Simulation summary

When trigonal LaZrNi2P2 (P-3m1) is calculated with DFT-r2SCAN, the average Bader volume of La is 21.1 Å³, the average Bader volume of Zr is 13.4 Å³, the average Bader volume of Ni is 14.2 Å³ and the average Bader volume of P is 19.2 Å³.

When monoclinic Gd4ZrO4Se4 (C2/m) is calculated with DFT-r2SCAN, the average Bader volume of Gd is 15.9 Å³, the average Bader volume of Zr is 11.9 Å³, the average Bader volume of O is 12.5 Å³ and the average Bader volume of Se is 34.9 Å³.